Simulation summary

Formula	Symmetry	Functional	Atomic volume [A^3/atom]
C₁₅H₁₈N₂O	P-1, no. 2	r²SCAN+rVV10	8.6
Sr₂Pd₄GaSn₃	P-4m2, no. 115	r2SCAN meta-GGA	22.5